DFT results

According to r²SCAN+rVV10, the reaction OctPO3H2 → C8H18O3P* + H* (by C-H scission; OctPO3H2 = octylphosphonic acid) on bare Cu(111) (1.48 nm² cell) (remark: crowded by its periodic images) has a C-H distance at the transition state (a bond that the reaction breaks) of 1.83 Å and a lower bound on the transition state's imaginary frequency of 731 cm-1.
According to RPA+rSE@PBEsol//r²SCAN+rVV10, NH3 adsorbed on an amorphous SiO2 surface carrying 4.1 F per nm² (not dissociated, surface concentration 0.69E14 cm-2) (remark: not checked against measurements; one small patch, and a learned potential made the glass; the surface is metastable, as it has a lower form) has an adsorption energy (negative if bound) of -0.59 eV.